Simulation summary

crystal	symmetry	measured	functional	bulk modulus [GPa]
Ta3Al5	P4/mmm	-	r²SCAN	152
zinc-blende ZnO	-	ZnO (zincite, P63mc): bulk modulus 142.6 GPa (single crystal, 298 K, adiabatic, constant electric field)	PBEsol	147